{"compound": "hydroxylated monoclinic HfO2(-111), with 2.3 terminal OH and 2.3 bridging OH per nm²", "system": "O atom (bonded to S, and to Hf of the surface; one of 2 alike) of intact adsorbed SO2, coverage 0.76 per nm²", "method": "r²SCAN on r²SCAN+rVV10 geometries", "Bader charge of O (ground state) [e]": -1.31, "Bader charge of O (with the core hole, counting its charge) [e]": -0.75, "adsorbate's gain of Bader electrons with the core hole (which overstates the charge transfer)": 0.30}
{"compound": "calcium solute at the Σ9 (114)[1-10] coincidence-site-lattice symmetric tilt boundary in bcc molybdenum", "system": "substituting for Mo 1.6 Å from the boundary plane, one solute atom per 0.84 nm²", "method": "r2SCAN meta-GGA", "remark": "this method missed its lab check", "segregation energy from a substitutional site in bulk Mo (negative if bound) [eV]": -1.35}
{"compound": "a-InGaZnO (In:Ga:Zn = 1:4:1)", "system": "O atom (bonded to 3 Ga at 1.88 to 1.90 Å), defect-free, quenched sample 6", "method": "r²SCAN with semicore states", "remark": "such values missed their lab check; a learned potential made the glass", "quadrupole coupling C_Q of ¹⁷O [MHz]": 6.23}
{"compound": "reaction Ni(iPr-amd)2* → Ni(iPr-amd)* + iPr-amd* on Ni/Si-terminated NiSi(111) precovered with 1.3 N(CH3)2 per nm²", "system": "1.54 nm² cell, iPr-amd: N,N'-diisopropylacetamidinate", "method": "rev-vdW-DF2", "remark": "this method missed its lab check on clean surfaces' barriers; the surface itself rearranges; the layer rearranges into a higher form than its reference, and a lower one may exist; DFT didn't follow the whole path", "energy of the transition state relative to the gas-phase reactant [eV]": -2.34}
{"compound": "beta-Si3N4", "space_group": "P63/m", "system": "Ti on Si's site next to a vacancy of N, on the N site with 3 Si neighbours at a mean 1.73 Å, net spin 0 μB at charge +3 and 1 μB at charge +2, in a metastable form at charge +2", "method": "HSE06 hybrid DFT", "remark": "it has rearranged away from the named sites; one charge is never the lowest (negative U); such energies were too low in their lab check", "vertical emission energy if radiative (electron capture at charge +3) [eV]": 3.75, "vertical photoionization energy (electron release from charge +2) [eV]": 5.15, "vertical emission energy if radiative (hole capture at charge +2) [eV]": 0.61, "vertical photoionization energy (hole release from charge +3) [eV]": 2.01}
{"compound": "tellurium-doped diamond (Fd-3m, 1.56% of C sites substituted, 2.8×10²¹ cm⁻³)", "system": "periodic array of neutral dopants, at the undoped r2SCAN lattice, site symmetry 3m, no spin-orbit coupling", "method": "r2SCAN meta-GGA", "remark": "not checked against measurements; another form is close in energy, and other methods may prefer it", "shift of the valence band edge on doping (aligned at the host's cores) [eV]": 0.088, "spectral weight kept by the valence band edge [%]": 90, "share of the valence band edge on Te [%]": 5.9}
{"compound": "hydrated F⁻ and NH4⁺ cleaving the Ge-Ge bond of GeH(OH)2-GeH3, a cluster model of Ge", "system": "3 further explicit waters, etchant at 1 mol/L, its parts already together, direct path with no adduct", "method": "r²SCAN-D4/SMD//B3LYP-D4", "remark": "this method missed its lab check; ωB97M-V's barriers for Ge and SiGe are far above those from measured etch rates", "Gibbs energy barrier at 25 °C (largest rise from the reactants or any minimum reached first) [kJ/mol]": 112.8, "log10 of the Eyring rate per bond in s⁻¹ (25 °C, 1 mol/L of preassociated etchant)": -7.0}
{"compound": "germanium dangling bond with two Ge neighbors and one O neighbor, near the interface between Ge(001) and GeO2", "system": "0.9 Å into the Ge from interface 1, total charge 0, reaction: Ge-F + H2O → Ge-OH + HF", "method": "r²SCAN + harmonic transition-state theory", "remark": "one path at one site in one model; only H's modes are counted, with one too many at the saddle; no tunnelling; not checked against measurements", "kinetic isotope effect on the forward rate, hydrogen over deuterium (at 125 °C)": 2.0, "kinetic isotope effect on the forward rate, hydrogen over deuterium (at 400 °C)": 1.5, "kinetic isotope effect on the reverse rate, hydrogen over deuterium (at 125 °C)": 1.6, "kinetic isotope effect on the reverse rate, hydrogen over deuterium (at 400 °C)": 1.3}
{"compound": "thermal ALD of IrSi on Si-terminated IrSi(011) (axes b < a < c) from Ir(C2H4)2Cp, then SiHCl3, then H2", "system": "doses: 10 Pa for 2 s then 100 Pa for 10 s then 100 Pa for 10 s, with 5 s purges", "method": "a mean-field microkinetic model on RPBE//rev-vdW-DF2 (worse than guessing on published processes)", "remark": "this model missed its lab check; growth from the precursor alone may be false; the model has no sink for the precursor's carbon, so any that stays limits growth; no growth of IrSi; that may be false, as this functional puts deposition too far uphill", "net Ir growth per cycle (300 °C) [atoms/nm²]": 0.00, "net Si growth per cycle (300 °C) [atoms/nm²]": 0.0090}
{"compound": "the aqueous conversion of [LaCl2(OH)(H2O)4] (distorted pentagonal bipyramidal, singlet) to [LaCl2(OH)(H2O)5] (dodecahedral, singlet)", "system": "balanced by liquid water", "method": "LC-ωPBE-D3(BJ)/SMD//B3LYP-D4 with no outer waters", "remark": "not checked against measurements", "standard Gibbs energy change at 25 °C [kJ/mol]": 10.1}
{"compound": "α-cristobalite SiO2(101) with 4.9 single silanols per nm²", "system": "surface O atom (bonded to Si, and to Cu of the adsorbate; 0.2 Å below the adsorbate-free surface's top heavy atom) beside the adsorbed product of the step O-H* + Cu(acac)2 → O-Cu(acac)* + Hacac, coverage 0.61 per nm²", "method": "HSE06 ΔSCF on r²SCAN+rVV10 geometries", "remark": "its lab check passed, but had no case like this; the product may have lower forms", "core-level O 1s binding energy (from the vacuum level of the adsorbate-free surface, calibrated to one measured line) [eV]": 536.13, "core-level O 1s binding-energy shift (relative to the substrate's own line) [eV]": -1.82}
{"compound": "freestanding (101)-oriented tetragonal HfO2 (P42/nmc) thin film with a thickness of 6 cation layers", "system": "indexed on a 3.6 × 3.6 × 5.2 Å cell, bare, doped with 1 Ba for Hf and 1 O vacancy per 45 Å² cell, dopants in the middle layers", "method": "one-shot HSE06 on r²SCAN+rVV10 orbitals and geometries", "remark": "not checked against measurements; includes the doped film's leaving its phase; the k-mesh can miss a band edge", "electron affinity (face with the higher vacuum level) [eV]": 2.23}
{"compound": "alpha-Ga2O3", "space_group": "R-3c", "system": "Se on O's site", "method": "HSE06 hybrid DFT", "distance from the Se atom to its nearest neighbour, O (charge +6) [Å]": 1.69, "displacement of the Se atom from the lattice site (charge +6) [Å]": 1.23, "distance from the Se atom to its nearest neighbour, O (charge +5) [Å]": 1.69, "displacement of the Se atom from the lattice site (charge +5) [Å]": 1.36, "distance from the Se atom to its nearest neighbour, O (charge +4) [Å]": 1.75, "displacement of the Se atom from the lattice site (charge +4) [Å]": 1.32}
{"compound": "AlAs8Ga7", "space_group": "F-43m, No. 216", "system": "Li_Al, an ordered alloy", "method": "HSE06 hybrid DFT", "distance from the Li atom to its nearest neighbour, As (charge -1) [Å]": 2.40, "displacement of the Li atom from the lattice site (charge -1) [Å]": 0.08}
{"compound": "a-SiO2/a-InGaZnO4 stack", "system": "interstitial O (charge 0; 6.2 Å into the amorphous InGaZnO4 from the interface; nearest its centre are O at 0.0 Å, Zn at 1.9 Å and Zn at 2.0 Å) in a stack", "method": "PBEsol on HSE06 geometries", "remark": "atoms' shifts narrowly missed their lab check; one small model of the interface; includes a wider rearrangement of the stack; atoms move off their sites", "initial-state Zn 2p binding-energy shift caused by the defect (one atom 1.9 Å from the defect's centre) [eV]": -0.12, "initial-state Zn 2p binding-energy shift caused by the defect (one atom 2.0 Å from the defect's centre) [eV]": -0.06, "initial-state In 3d binding-energy shift caused by the defect (one atom 2.1 Å from the defect's centre) [eV]": -0.02, "initial-state In 3d binding-energy shift caused by the defect (one atom 2.2 Å from the defect's centre) [eV]": -0.07, "initial-state O 1s binding-energy shift caused by the defect (one atom 2.7 Å from the defect's centre) [eV]": -0.02, "initial-state O 1s binding-energy shift caused by the defect (one atom 2.8 Å from the defect's centre) [eV]": -0.01}
{"compound": "bare W(110)", "system": "surface W atom (bonded to 10 W, and to Si of the adsorbate; level with the adsorbate-free surface's top heavy atom; W-W 2.65 to 3.28 Å, W-adsorbate Si 2.42 Å) beside reacted SiI4 (split into Si (on W) and 4 × I (on W)), coverage 0.88 per nm²", "method": "PBEsol ΔSCF on r²SCAN+rVV10 geometries", "remark": "its lab check passed, but had no case like this; other products may be lower", "core-level W 4f7/2 binding energy (from the Fermi level, calibrated to one measured line) [eV]": 31.02, "core-level W 4f7/2 binding-energy shift (relative to the substrate's own line) [eV]": -0.37}
{"compound": "Cu", "space_group": "Fm-3m", "system": "Ti-F pair (Ti on Cu's site and F on Cu's site), 108-site supercell", "method": "RPBE on rescaled r²SCAN geometries", "remark": "not checked against measurements; only an order of magnitude, with no vibrational entropy", "log10 of the equilibrium pairing constant (the pairs' concentration over the product of the lone atoms', all per host atom, in dilute solution at 100 °C)": 10.7, "log10 of the equilibrium pairing constant (the pairs' concentration over the product of the lone atoms', all per host atom, in dilute solution at 400 °C)": 5.9}
{"compound": "interstitial O near the interface of SiO2 with GaN of either polarity", "system": "0.8 Å into the amorphous SiO2 from interface 1, the Ga face, (0001), of GaN against SiO2, bonded to 2 Ga + 1 Si at charge +1, bonded to 1 Ga + 1 Si at charge -2", "method": "HSE06 hybrid DFT", "remark": "one site in one model; shallow levels aren't counted; the defect moves or rebonds away from this site", "stable charge with the Fermi level at the VBM of GaN [e]": 1, "stable charge with the Fermi level at the CBM of GaN [e]": -2}
{"compound": "otherwise clean GaAs(001) c(4x4)α", "system": "reaction PH3(g) + Cl* → PH2* + HCl(g) (exchange with a surface group; the molecule's H atom bonds to the surface group's Cl atom, and the rest of the molecule stays on the surface) at a surface Ga atom, a neighbouring As bears H, the dimer is the middle one of its block, 1.28 nm² cell", "method": "rev-vdW-DF2//r²SCAN+rVV10", "remark": "not checked against measurements; includes a rearrangement after desorption", "desorption energy of the gaseous product [eV]": -0.12}
{"compound": "elemental silicon", "system": "Na_i-C_Si associate, net spin 1 μB at charge 0 and 0 μB at charge -1", "method": "HISS", "remark": "one charge is never the lowest (negative U); the pair isn't bound at some charges; such values missed their lab check", "relaxation energy (charge 0, from the geometry of charge -1) [eV]": 0.22, "Huang Rhys factor (charge 0, from the geometry of charge -1)": 16, "effective phonon energy (charge 0, along the 0/-1 configuration coordinate) [meV]": 13, "relaxation energy (charge -1, from the geometry of charge 0) [eV]": 0.22, "Huang Rhys factor (charge -1, from the geometry of charge 0)": 15, "effective phonon energy (charge -1, along the 0/-1 configuration coordinate) [meV]": 15}
{"compound": "InGaZnO4 (amorphous, surface OH: 6.9 nm⁻²)", "system": "band of the O-H stretch of weakly hydrogen-bonded OH bonded to Ga (one mode per cell) at the reacting site before the step O-H* + Si(OEt)4 → O-Si(OEt)3* + EtOH, 1.2 nm² cell", "method": "r²SCAN+rVV10", "remark": "such values missed their lab check in r2SCAN+rVV10; one small patch, and a learned potential made the glass", "harmonic wavenumber [cm-1]": 3688, "harmonic wavenumber with D in place of H [cm-1]": 2685}
{"compound": "solid Hf(C11H19O4)2(NMe2)2 (C11H19O4 has SMILES CC(C)(C)OC(=O)C=C([O-])OC(C)(C)C)", "system": "molecular crystal, space group P-1, 4 formula units per primitive cell, hypothetical packing copied from the Ti analogue", "method": "rev-vdW-DF2", "density [g/cm³]": 1.404}
{"compound": "an O vacancy with added N near the interface of amorphous HfO2 on amorphous InGa3Zn2O8", "system": "0.1 Å into the amorphous HfO2 from interface 2", "method": "HISS", "remark": "one site in one model; the passivant doesn't stay bonded at the defect; the defect moves or rebonds away from this site; includes a wider rearrangement of the stack; its depth differs with its charge; the same calculation in HSE06 missed its lab check", "transition level above valence band of amorphous InGa3Zn2O8 (+5/+4) [eV]": 1.63}
{"compound": "hydroxyl-covered (0001) face of alpha-Al2O3 with 15.3 bridged OH groups/nm²", "system": "band of the Si-O stretch of O bonded to two Al and Si (one mode per cell) at the reacting site after the step O-H* + SiMe2(NMe2)2 → O-SiMe2(NMe2)* + HNMe2, 1.4 nm² cell", "method": "r²SCAN+rVV10", "remark": "the product may have lower forms", "mean length of the stretching bonds [Å]": 1.643, "Cartesian force constant between the bond's two atoms (along the bond) [eV/Å²]": 23.2, "share of the named motion in the band [%]": 70}